Computed values

monoclinic C1 Hf3 N3 Zr3 (Cm); r2SCAN meta-GGA; a-axis length 5.636 Å; lattice constant b 3.254 Å; unit cell dimension c 15.85 Å
orthorhombic Pd1 Sn5 (Fmmm), zinc substituting for palladium, 1 in 4; r2SCAN meta-GGA; a-axis length 9.356 Å; lattice constant b 9.398 Å; unit cell dimension c 14.05 Å; average distance from the dopant site to its 8 nearest neighbors 2.940 Å; relative change in volume per atom 1.305 %
hexagonal Hf1 Rh6 Si4 (P-6m2); r2SCAN meta-GGA; a-axis length 6.937 Å; unit cell dimension c 3.695 Å
triclinic Ag2 As1 O6 V1 (P-1), titanium substituting for arsenic, 1 in 4; r2SCAN meta-GGA; a-axis length 6.242 Å; lattice constant b 6.488 Å; unit cell dimension c 7.218 Å; average distance from the dopant site to its 4 nearest neighbors 1.819 Å; relative change in volume per atom 0.277 %
cubic Cu3 O12 W4 Y1 (Im-3); r2SCAN meta-GGA; a-axis length 7.576 Å; theoretical density 9.218 g cm⁻³; average nearest-neighbor distance ⟨dNN⟩ 2.033 Å; average distance between W and its 6 nearest neighbours 1.981 Å
Mg3Ni4P4 (C2/m), Co substituting for Ni, 1 in 12; r2SCAN meta-GGA; a-axis length 7.339 Å; lattice constant b 12.18 Å; unit cell dimension c 3.749 Å; average distance from the dopant site to its 10 nearest neighbors 2.523 Å; relative change in volume per atom -0.351 %
Ba3CaTa2O9 (P-3m1), W substituting for Ta, 1 in 6; HSE06 hybrid DFT; a-axis length 5.904 Å; unit cell dimension c 7.265 Å; average distance from the dopant site to its 6 nearest neighbors 1.989 Å; relative change in volume per atom -0.332 %
Li2H6PtO6 (P-3), Na substituting for Li, 1 in 6; r2SCAN+D3(BJ); a-axis length 5.370 Å; unit cell dimension c 4.439 Å; average distance from the dopant site to its 6 nearest neighbors 2.228 Å; relative change in volume per atom 3.549 %